Relaxed structures from a DFT study of Be on In's site next to a vacancy of P in InP (F-43m)

They can include metastable forms, forms that only their symmetry keeps from distorting, and reference structures, such as a clean host or a free molecule. Many lattices were held, and may come from another functional. Learned potentials proposed many of the starting structures, and made any amorphous part.

A supercell with the defect (1 Be, 31 In and 31 P atoms, charge +2), relaxed in r2SCAN:
63
Lattice="0 0 11.8134 0 11.8135 0 -11.8135 0 0" pbc="T T T"
In -11.793 0.028 0
In -5.902 0.052 0.006
In -8.885 2.937 0.001
In -8.915 8.854 0.005
In -2.91 2.983 0.114
In -0.031 5.866 0.114
P -7.42 10.371 1.437
P -10.362 1.505 1.495
P -4.416 1.468 1.491
P -7.378 4.39 1.533
P -10.329 7.37 1.491
P -1.438 10.335 1.53
P -1.6 4.553 1.66
In -8.901 0.041 2.979
In -2.946 0.025 2.96
In -5.793 2.984 2.996
In -0.035 2.986 2.97
In -8.885 5.898 2.958
In -0.034 8.748 2.994
Be -2.585 5.536 3.322
In -6.22 9.172 3.264
P -4.247 4.554 4.306
P -1.603 7.201 4.304
P -7.349 1.501 4.42
P -1.462 1.462 4.445
P -10.324 4.416 4.443
P -10.361 10.302 4.418
P -7.38 7.327 4.468
P -4.377 10.335 4.469
In -5.906 0.029 5.926
In -8.845 2.949 5.915
In -2.937 2.987 5.871
In -5.793 5.866 5.875
In -0.037 5.891 5.869
In -2.913 8.748 5.872
In -8.887 8.859 5.922
In -11.805 11.797 5.916
P -10.335 1.476 7.385
P -4.411 1.505 7.358
P -7.348 4.442 7.361
P -1.462 4.416 7.396
P -10.365 7.365 7.355
P -4.416 7.37 7.391
P -7.389 10.341 7.373
P -1.489 10.302 7.36
In -2.927 0.041 8.819
In -5.906 2.937 8.835
In -8.9 5.884 8.82
In -2.948 5.899 8.835
In -11.799 8.859 8.833
In -5.902 8.855 8.805
In -8.866 0.008 8.852
In -11.805 2.948 8.875
P -7.388 1.485 10.332
P -4.372 4.39 10.342
P -1.439 7.327 10.341
P -7.417 7.424 10.303
P -10.345 10.341 10.33
P -4.471 10.371 10.301
P -1.486 1.5 10.372
P -10.359 4.442 10.372
In -6.217 5.596 11.502
In -2.644 9.173 11.501

A supercell with the defect (1 Be, 31 In and 31 P atoms, charge +2), relaxed in HSE06:
63
Lattice="0 0 11.8134 0 11.8135 0 -11.8135 0 0" pbc="T T T"
In -11.791 0.03 0
In -5.901 0.051 0.006
In -8.889 2.931 0.001
In -8.915 8.854 0.007
In -2.912 2.986 0.114
In -0.032 5.866 0.114
P -7.42 10.372 1.439
P -10.364 1.504 1.498
P -4.418 1.47 1.489
P -7.383 4.388 1.53
P -10.331 7.37 1.491
P -1.437 10.338 1.529
P -1.597 4.55 1.662
In -8.901 0.042 2.98
In -2.947 0.028 2.959
In -5.793 2.985 2.995
In -0.033 2.986 2.973
In -8.885 5.899 2.958
In -0.034 8.749 2.993
Be -2.58 5.533 3.326
In -6.226 9.18 3.273
P -4.246 4.551 4.309
P -1.599 7.201 4.307
P -7.349 1.501 4.42
P -1.461 1.461 4.446
P -10.323 4.417 4.444
P -10.36 10.301 4.419
P -7.381 7.329 4.468
P -4.377 10.338 4.468
In -5.906 0.03 5.927
In -8.844 2.948 5.916
In -2.934 2.986 5.873
In -5.793 5.866 5.874
In -0.036 5.89 5.871
In -2.914 8.749 5.872
In -8.888 8.857 5.925
In -11.804 11.795 5.916
P -10.335 1.475 7.385
P -4.409 1.504 7.356
P -7.348 4.442 7.361
P -1.462 4.416 7.397
P -10.365 7.364 7.356
P -4.415 7.371 7.389
P -7.388 10.341 7.374
P -1.488 10.301 7.361
In -2.927 0.042 8.819
In -5.906 2.931 8.831
In -8.902 5.883 8.819
In -2.949 5.9 8.834
In -11.796 8.857 8.832
In -5.9 8.854 8.806
In -8.866 0.006 8.853
In -11.805 2.947 8.876
P -7.388 1.483 10.332
P -4.376 4.389 10.337
P -1.439 7.33 10.339
P -7.42 7.425 10.3
P -10.345 10.341 10.331
P -4.468 10.373 10.3
P -1.487 1.501 10.372
P -10.359 4.441 10.373
In -6.231 5.584 11.489
In -2.634 9.182 11.494

A supercell with the defect (1 Be, 31 In and 31 P atoms, charge +2), relaxed in PBEsol:
63
Lattice="0 0 11.8134 0 11.8135 0 -11.8135 0 0" pbc="T T T"
In -5.902 0.054 0.005
In -8.885 2.935 0
In -8.918 8.855 0.003
In -2.91 2.984 0.117
In -0.032 5.864 0.115
P -7.426 10.376 1.433
P -10.362 1.504 1.494
P -4.416 1.468 1.491
P -7.382 4.385 1.535
P -10.33 7.37 1.491
P -1.429 10.341 1.533
P -1.595 4.548 1.664
In -8.901 0.041 2.979
In -2.945 0.027 2.961
In -5.792 2.984 2.998
In -0.032 2.983 2.972
In -8.887 5.898 2.959
In -0.034 8.746 2.995
Be -2.577 5.527 3.331
In -6.234 9.188 3.277
P -4.244 4.549 4.311
P -1.6 7.198 4.308
P -7.35 1.502 4.42
P -1.459 1.461 4.447
P -10.324 4.414 4.446
P -10.361 10.302 4.418
P -7.384 7.325 4.473
P -4.374 10.339 4.476
In -5.906 0.031 5.926
In -8.844 2.947 5.916
In -2.934 2.985 5.874
In -5.792 5.864 5.876
In -0.035 5.891 5.871
In -2.912 8.745 5.874
In -8.887 8.859 5.922
In -11.804 11.794 5.916
P -10.337 1.477 7.383
P -4.411 1.506 7.358
P -7.349 4.441 7.361
P -1.46 4.415 7.396
P -10.366 7.366 7.354
P -4.416 7.369 7.391
P -7.39 10.343 7.373
P -1.489 10.302 7.359
In -8.867 0.009 8.85
In -2.928 0.041 8.819
In -5.906 2.938 8.835
In -8.903 5.882 8.818
In -2.948 5.897 8.834
In -11.798 8.859 8.832
In -5.903 8.854 8.803
In -11.804 2.947 8.876
P -7.389 1.485 10.329
P -4.372 4.386 10.34
P -1.433 7.325 10.336
P -7.426 7.426 10.294
P -10.347 10.344 10.327
P -4.474 10.377 10.295
P -1.488 1.503 10.37
P -10.36 4.441 10.372
In -6.234 5.586 11.487
In -2.628 9.19 11.486
In -11.794 0.031 11.811

A supercell with the defect (1 Be, 31 In and 31 P atoms, charge +2), relaxed in RPBE:
63
Lattice="0 0 11.8134 0 11.8135 0 -11.8135 0 0" pbc="T T T"
In -11.8 0.023 0.003
In -5.906 0.056 0.002
In -8.881 2.946 0.007
In -8.918 8.857 0
In -2.907 2.987 0.121
In -0.034 5.864 0.118
P -7.415 10.365 1.428
P -10.365 1.507 1.497
P -4.416 1.466 1.49
P -7.369 4.395 1.541
P -10.327 7.369 1.49
P -1.439 10.327 1.539
P -1.619 4.574 1.665
In -8.896 0.036 2.976
In -2.944 0.025 2.962
In -5.787 2.986 2.999
In -0.045 2.997 2.965
In -8.885 5.897 2.96
In -0.035 8.741 2.997
In -6.192 9.147 3.237
Be -2.598 5.549 3.309
P -4.243 4.574 4.287
P -1.623 7.195 4.284
P -7.345 1.5 4.417
P -1.461 1.464 4.445
P -10.325 4.414 4.444
P -10.361 10.298 4.415
P -7.373 7.321 4.464
P -4.367 10.327 4.466
In -5.902 0.023 5.919
In -8.843 2.946 5.915
In -2.943 2.997 5.861
In -5.789 5.864 5.872
In -0.047 5.893 5.859
In -2.91 8.741 5.872
In -8.883 8.856 5.917
In -11.806 11.794 5.915
P -10.337 1.476 7.383
P -4.41 1.508 7.355
P -7.345 4.444 7.359
P -1.463 4.415 7.394
P -10.369 7.363 7.351
P -4.417 7.369 7.394
P -7.39 10.344 7.37
P -1.493 10.299 7.359
In -2.931 0.036 8.825
In -5.9 2.947 8.84
In -8.899 5.883 8.821
In -2.947 5.897 8.835
In -11.803 8.856 8.836
In -5.906 8.856 8.804
In -8.866 0.01 8.852
In -11.806 2.946 8.877
P -7.389 1.493 10.331
P -1.442 7.321 10.346
P -7.416 7.428 10.305
P -10.349 10.344 10.327
P -4.479 10.365 10.307
P -1.49 1.501 10.375
P -10.361 4.443 10.375
P -4.365 4.396 10.352
In -6.19 5.627 11.53
In -2.668 9.148 11.528
